the gas-phase reaction cyclo[C(CH3)CH2CH2CH2CH] → cyclo[C(CH3)CHCH2CHCH] + H2
functional: CCSD(T)//PBE0-D3(BJ)
remark: the same calculation in ωB97M-V missed its lab check on main-group barriers
activation enthalpy at 298 K (one step): 247.8 kJ/mol

an isolated pair of neutral Kr and Nb atoms, lowest electronic state found, head-on collision, by centre-of-mass energy
functional: scalar-relativistic ωB97M-V
remark: not checked against measurements
closest-approach distance at 1 eV: 2.295 Å
closest-approach distance at 3 eV: 2.063 Å
closest-approach distance at 10 eV: 1.771 Å
closest-approach distance at 30 eV: 1.480 Å
closest-approach distance at 100 eV: 1.169 Å
closest-approach distance at 300 eV: 0.897 Å

amorphous In-Ga-Zn oxide (In:Ga:Zn = 1:3:2), Ga atom (bonded to 4 O; to 5 O without the defect; 3.59 Å from the defect) at an O vacancy (charge 0; the missing O was bonded to 3 Ga; nearest metals Ga at 1.4 Å, Ga at 1.7 Å, Ga at 1.9 Å, Zn at 3.5 Å and Zn at 3.5 Å)
functional: r²SCAN
remark: such values missed their lab check; a learned potential made the glass
⁷¹Ga quadrupolar coupling constant C_Q: 24.1 MHz
electric field gradient asymmetry parameter: 0.47

clean (100) surface of tungsten, one impact of a neutral 25 eV He atom, incident along the normal, on a line that passes 1.87 Å from W at the top and 0.60 Å from W 1.5 Å below the top, slab at 0 K
functional: r2SCAN molecular dynamics
remark: not checked against measurements; one trajectory, not a mean
kinetic energy of the reflected helium atom: 23.05 eV
ratio of outgoing to incoming kinetic energy for scattered helium: 92.2 %
outgoing angle of the reflected helium atom with respect to the surface normal: 14 deg
total scattering angle of reflected He with respect to the incident beam direction: 166 deg

dissociative ionization of gaseous FNO2 into FNO + O⁺ + 2 e⁻ by electron impact
functional: PBE0-D3(BJ)//ωB97X-D3(BJ)
remark: not checked against measurements
0 K thermochemical threshold energy: 16.95 eV

SiO2(101) (α-cristobalite, 4.9 single Si-OH/nm²), ordered monolayer of the silanetriol C11H26O4Si (O-H* + R-Si(OH)3 → O-Si(OH)2R* + H2O, R = 11-hydroxyundecyl)
functional: BEEF-vdW on rev-vdW-DF2 geometries
remark: not checked against measurements; the silanes aren't cross-linked; a small difference, which magnifies errors
energy change per molecule added on taking the packing density from 2.45 to 4.90 per nm² (negative if energy is released): -1.1 eV

clean C54-TiSi2(001), MoO2Cl2 adsorbed on a full inhibitor layer of acetic acid (bound by AcOH → C2H3O2* + H*; 3.2 per nm²), cell footprint 1.57 nm², gas pressure set to 10 Pa
functional: transition-state theory on r2SCAN+rVV10
remark: not checked against measurements; the slab has a lower form; with estimated vibrations
base-10 logarithm of the equilibrium fractional coverage of the intact adsorbate at 400 °C, without reactions: -0.6

m-hafnia, Si dopant on a Hf site, charge -1, spin 1/2, about C1 symmetry, nucleus: Hf with 7 O at 2.03 to 2.24 Å, 3.46 Å from the atom with the most spin
functional: PBEsol on HSE06 geometries
Voronoi atomic spin population ρ: 0.011 electrons

outward hopping of H at the Si termination of PtSi(011), axes b < a < c, 1.3 H atoms/nm², from its most stable site 2.37 to 4.73 Å deep to that up to 2.37 Å deep, no tunneling
functional: RPBE + harmonic transition-state theory on rescaled rev-vdW-DF2 geometries and vibrations
remark: not checked against measurements; a lower route may have been missed
log10 k (k in s⁻¹) at 200 °C: 9.5
log10 k (k in s⁻¹) at 300 °C: 10.0
log10 k (k in s⁻¹) at 400 °C: 10.4

BuPO3H2 adsorbed on amorphous Si2N2O with 1.7 NH2, 3.4 OH and 3.4 NH per nm², associative (non-dissociative) adsorption at 0.85 nm⁻²
functional: r2SCAN+rVV10
remark: one small patch, and a learned potential made the glass; the surface is metastable, as it has a lower form
shortest H···O hydrogen-bond distance in O-H···O, adsorbate as donor: 1.64 Å
largest-magnitude change in P-O bond length on adsorption (signed): 0.034 Å
largest-magnitude change in O-H bond length on adsorption (signed): 0.034 Å

Yb-doped rocksalt AlN with 4.17% of the cation sites substituted, fully relaxed Al46Yb2N48 supercell, one special quasi-random structure
functional: HSE06 on r2SCAN+rVV10 geometries
remark: this method missed its lab check; 4f levels left out
calculated E_g (counting any defect levels): 5.37 eV

low-density a-InGaZnO4 (ρ = 5.24 g/cm³), Ga atom (bonded to 4 O; 2.57 Å from the defect) at interstitial H (charge -1; as a hydroxyl; nearest metals Ga at 2.6 Å, In at 2.7 Å, In at 2.7 Å, In at 2.9 Å and Zn at 3.0 Å)
functional: HSE06 on r2SCAN geometries
remark: such values missed their lab check; a learned potential made the glass; metals trap two of the electrons, and in HSE06 such forms are almost never as stable as charge +1; includes a lasting rearrangement of the glass
⁷¹Ga quadrupolar coupling constant C_Q: -14.5 MHz